Computed values

| compound | case | functional | remark | ⁷¹Ga C_Q [MHz] | EFG tensor asymmetry |
|---|---|---|---|---|---|
| amorphous oxide with a metal composition of In:Ga:Zn = 1:4:1 | Ga atom (bonded to 5 O; 3.67 Å from the defect) at an O vacancy (charge 0; the missing O was bonded to 1 In and 2 Ga; nearest metals Ga at 1.3 Å, Ga at 1.7 Å, In at 2.5 Å, Ga at 3.1 Å and Ga at 3.4 Å) | r2SCAN | such values missed their lab check; a learned potential made the glass | -17.5 | 0.76 |